Computed values

Within r2SCAN meta-GGA, WPd2Au2 intermetallic [No. 8] is found to have a reflectance at 589 nm of 58.38 %, a refractive index at 589 nm of 4.744, an extinction coefficient at 589 nm of 3.549, a refractive index at 193 nm of 1.306 and an extinction coefficient at 193 nm of 1.874.

URuSn [P-62m] was studied in OFR2, where its density of states within about 0.4 eV of the Fermi level equals 1.335 states/eV per atom, its spin polarisation near the Fermi level equals 55.41 % and its largest spin moment on one atom equals 1.586 μB.

SnSr4SiO8 [No. 22] was studied in PBEsol+D3(BJ) (remark: doubtful: it includes the strain energy of another functional's geometry), where its formation energy equals -2.8 eV per atom.

The (1 0 0) surface plane of AuGa intermetallic [No. 62] (12.1 Å film) was studied in PET-OMat-S (machine-learned potential), where its surface energy equals 0.7 J/m².

The point defect Mo_{V} in A15 PdV3 (1 in 24) was studied in GGA-PBEsol, where its density of states within about 0.4 eV of the Fermi level equals 1.326 states/eV per atom.

Within r2SCAN meta-GGA, Co4InO8 (cobalt indium oxide) [No. 216] is found to have a lattice constant a of 8.148 Å.

Within r2SCAN meta-GGA, the point defect O_{i}^× in Ta2VW3 intermetallic [No. 123] (24-atom cell) is found to have a density of states within about 0.4 eV of the Fermi level of 0.580 states/eV per atom.

The (100) surface of Ba2MnB2O6 [C2/m] (12.5 Å film) was studied in HSE06 hybrid DFT (remark: not the ground state), where its mean distance to the nearest neighbour equals 1.697 Å, its distance between the film's outermost nuclei equals 12.19 Å and its shortest distance between two atoms equals 1.344 Å.